| compound | space group | system | functional | result | measured |
|---|---|---|---|---|---|
| In2CrO6 | I-42m | - | mTASK | hole effective mass (harmonic mean over directions) 1.503 m_e | - |
| ramsdellite O₂Ti | No. 62 | uniaxially strained by +1.5% along [010] | r²SCAN | hole effective mass (harmonic mean over directions) 1.728 m_e; strain energy per atom 2.744 meV atom⁻¹; uniaxial stress (tension positive) 5.113 GPa | unstrained O2Ti (anatase, I41/amd): hole mass = 0.8 m_e (298 K) |
| GeS₄Sc₂ | No. 12 | - | PBEsol | hole effective mass (harmonic mean over directions) 0.659 m_e | - |
| ordered Mg₀.₅Zn₀.₅Se | No. 156 | - | r²SCAN | hole effective mass (harmonic mean over directions) 0.469 m_e | - |